Relaxed structures from a DFT study of Mg at the Σ3 (111)[1-10] symmetric tilt grain boundary in bcc W

They can include metastable forms and reference structures, such as a clean host or a free molecule. Learned potentials proposed many of the starting structures, and made any amorphous part.

A bicrystal and its third vector (MgW119), relaxed in r2SCAN:
120
Lattice="8.9633 0 0 4.4816 7.7624 0 0 0 28.1874" pbc="T T T"
W 4.482 -0.001 0
W 2.242 3.878 0
W 6.721 3.878 0
W 4.482 7.76 0
W 4.482 2.585 1.244
W 8.963 2.585 1.244
W 6.722 6.466 1.244
W 11.204 6.466 1.244
W 2.24 1.291 1.998
W 6.723 1.291 1.998
W 4.482 5.173 1.998
W 8.963 5.172 1.998
W 2.24 3.879 2.902
W 6.723 3.879 2.903
W 4.482 7.76 2.903
W 8.963 7.759 2.902
W 4.482 2.585 3.862
W 8.963 2.585 3.863
W 6.723 6.466 3.863
W 11.204 6.466 3.863
W 2.242 1.292 4.748
W 6.722 1.292 4.748
W 4.482 5.172 4.748
W 8.963 5.173 4.75
W 2.24 3.879 5.661
W 6.724 3.879 5.661
W 4.482 7.76 5.661
W 8.964 7.759 5.661
W 4.482 2.585 6.591
W 8.964 2.584 6.589
W 6.722 6.467 6.589
W 11.206 6.467 6.589
W 2.243 1.293 7.494
W 6.721 1.293 7.494
W 4.482 5.171 7.494
W 8.963 5.173 7.503
W 6.725 3.881 8.422
W 11.202 3.881 8.422
W 4.482 7.76 8.421
W 8.964 7.757 8.422
W 4.482 2.585 9.336
W 8.964 2.58 9.339
W 6.718 6.469 9.339
W 11.209 6.469 9.339
W 2.247 1.295 10.221
W 6.717 1.295 10.221
W 4.482 5.166 10.221
W 8.964 5.173 10.236
W 6.738 3.888 11.175
W 11.191 3.888 11.175
W 8.964 7.744 11.175
W 4.482 7.761 11.19
W 4.483 2.586 12.081
W 8.964 2.575 12.106
W 6.714 6.472 12.107
W 11.214 6.472 12.107
W 2.296 1.324 12.832
W 6.669 1.323 12.831
W 4.483 5.11 12.831
W 8.965 5.173 12.849
W 6.745 3.892 14.094
W 11.181 3.892 14.093
W 8.963 7.734 14.094
Mg 4.482 7.76 14.094
W 8.962 5.172 15.339
W 2.295 1.322 15.356
W 6.667 1.323 15.356
W 4.481 5.109 15.356
W 4.481 2.585 16.106
W 8.963 2.574 16.081
W 6.713 6.471 16.081
W 11.213 6.471 16.081
W 6.736 3.887 17.013
W 11.189 3.886 17.012
W 8.963 7.743 17.012
W 4.481 7.76 16.997
W 2.246 1.294 17.966
W 6.716 1.294 17.966
W 4.481 5.165 17.966
W 8.963 5.172 17.951
W 8.963 2.579 18.848
W 6.718 6.468 18.848
W 11.208 6.468 18.848
W 4.481 2.585 18.852
W 6.725 3.88 19.766
W 11.201 3.88 19.765
W 4.481 7.76 19.766
W 8.963 7.756 19.765
W 2.243 1.292 20.693
W 6.72 1.292 20.693
W 4.481 5.17 20.693
W 8.963 5.172 20.684
W 4.481 2.585 21.597
W 8.963 2.583 21.599
W 6.721 6.466 21.599
W 11.205 6.467 21.599
W 2.24 3.879 22.526
W 6.723 3.879 22.527
W 4.481 7.76 22.526
W 8.963 7.759 22.527
W 2.242 1.291 23.439
W 6.721 1.292 23.439
W 4.481 5.171 23.439
W 8.963 5.172 23.437
W 4.481 2.585 24.325
W 8.963 2.585 24.325
W 6.722 6.466 24.325
W 11.204 6.466 24.325
W 2.24 3.879 25.285
W 6.723 3.879 25.285
W 4.481 7.76 25.284
W 8.963 7.759 25.285
W 2.24 1.291 26.189
W 6.723 1.291 26.189
W 4.482 5.173 26.189
W 8.963 5.172 26.189
W 4.482 2.585 26.943
W 8.963 2.585 26.943
W 6.722 6.466 26.943
W 11.204 6.466 26.943

A bicrystal and its third vector (MgW59), relaxed in r2SCAN:
60
Lattice="4.4816 0 -0.0005 0 7.7624 0.0003 -0.0033 0.0011 28.186" pbc="T T T"
W 0.001 0.004 0
W 2.242 3.881 0.001
W 0 2.591 1.245
W 2.241 6.472 1.245
W 2.241 1.297 1.994
W 0 5.178 1.993
W 0 0.003 2.903
W 2.241 3.885 2.902
W 0 2.59 3.862
W 2.241 6.472 3.861
W 2.241 1.297 4.747
W 0 5.177 4.75
W 0 0.001 5.661
W 2.241 3.885 5.66
W 0 2.588 6.587
W 2.241 6.474 6.587
W 2.241 1.3 7.492
W 0 5.174 7.5
W 0 0 8.417
W 2.241 3.887 8.416
W 0 2.587 9.336
W 2.241 6.474 9.336
W 2.241 1.303 10.219
W 0 5.174 10.232
W 2.241 3.898 11.163
W 0 7.742 11.174
W 0 2.577 12.102
W 2.241 6.485 12.139
W 2.24 1.358 12.816
W 0 5.116 12.842
W 2.238 3.898 14.094
Mg 4.479 7.748 14.093
W 4.477 5.113 15.345
W 2.237 1.354 15.372
W 2.236 6.482 16.048
W 4.477 2.574 16.085
W 2.236 3.895 17.023
W 4.477 7.738 17.012
W 2.236 1.3 17.968
W 4.477 5.17 17.955
W 4.477 2.583 18.851
W 2.236 6.471 18.851
W 2.236 3.884 19.771
W 4.477 7.759 19.769
W 2.236 1.296 20.695
W 4.477 5.17 20.687
W 4.477 2.585 21.6
W 2.236 6.471 21.601
W 2.236 3.882 22.527
W 4.477 7.76 22.525
W 2.236 1.294 23.44
W 4.477 5.174 23.437
W 4.476 2.587 24.326
W 2.236 6.469 24.326
W 2.236 3.882 25.285
W 4.477 7.762 25.283
W 2.236 1.294 26.193
W 4.477 5.176 26.195
W 4.477 2.588 26.942
W 2.236 6.469 26.943

A bicrystal and its third vector (MgW29), relaxed in r2SCAN:
30
Lattice="4.4816 0 -0.002 2.2408 3.8812 -0.0004 -0.0125 0.0042 28.1395" pbc="T T T"
W 6.721 3.88 -0.001
W 4.469 2.592 1.243
W 2.228 1.298 1.987
W 4.468 0.005 2.895
W 4.468 2.593 3.859
W 2.227 1.3 4.742
W 4.468 0.006 5.658
W 4.468 2.594 6.58
W 2.228 1.301 7.493
W 4.469 0.007 8.401
W 4.469 2.595 9.33
W 2.228 1.301 10.214
W 4.469 0.007 11.14
W 4.47 2.594 12.145
W 2.228 1.301 12.784
Mg 4.468 0.005 14.069
W 2.225 1.297 15.358
W 4.466 2.591 15.996
W 4.467 0.002 16.997
W 2.226 1.296 17.927
W 4.468 2.588 18.811
W 6.708 3.882 19.736
W 2.227 1.294 20.648
W 4.468 2.588 21.562
W 6.709 3.881 22.48
W 2.228 1.294 23.399
W 4.468 2.587 24.283
W 2.227 3.881 25.245
W 2.225 1.295 26.156
W 4.467 2.588 26.898
